Calculations on [Ru(C₅H₈NO₄)(OH)(H₂O)₃]⁺(aq) (octahedral, doublet, ligand bound by 1 amine N and 1 carboxyl O, protonated at carboxyl O; ligand, in any protonation state: L-glutamate) with B3LYP-D4/C-PCM with 12 explicit outer waters yield a mean Ru–O_carboxyl distance of 2.011 Å, a mean coordination bond length ⟨Ru–N(amine)⟩ of 2.071 Å, an average Ru–OH bond length of 1.960 Å, a mean Ru–O(water) bond distance of 2.128 Å, a count of donated hydrogen bonds to outer-sphere water of 7 and a hydrogen-bond number N_HB (donor: outer waters, acceptor: solute) of 7.

With B3LYP-D4/C-PCM with 12 explicit outer waters, we obtain for [Ru(C₃H₂O₄)₂(H₂O)₂]⁻(aq) (octahedral, doublet, ligand bound by 4 carboxyl O; ligand, in any protonation state: malonate) a mean Ru–O_carboxyl distance of 2.031 Å, a mean Ru–O(water) bond distance of 2.072 Å, a count of donated hydrogen bonds to outer-sphere water of 4 and a hydrogen-bond number N_HB (donor: outer waters, acceptor: solute) of 7.